Computed values

With PBEsol+DMFT, we obtain for MnMg3O4 (Cmmm, #65) a long-time d-shell moment in the paramagnet (maximum over sites) of 4.836 μB and an instantaneous d-shell moment (maximum over sites) of 4.852 μB. With PBEsol+DMFT, we obtain for a (11-20)-oriented NiPdF6 surface (R-3, #148) (7.4 Å thin film) a long-time d-shell moment in the paramagnet (maximum over sites) of 1.922 μB and an instantaneous d-shell moment (maximum over sites) of 1.944 μB. Calculations on a vanadium atom occupying a W lattice site (site 3 of 3) in W6Ta (I4/mmm, #139) (1 out of 30) with PBEsol+DMFT yield a long-time d-shell moment in the paramagnet (maximum over sites) of 0.094 μB and an instantaneous d-shell moment (maximum over sites) of 1.776 μB. Calculations on the Hf_Ta defect in CrNb2Ta2C5 (R-3m, #166) (1 out of 8) with PBEsol+DMFT yield a long-time d-shell moment in the paramagnet (maximum over sites) of 1.635 μB and an instantaneous d-shell moment (maximum over sites) of 2.395 μB.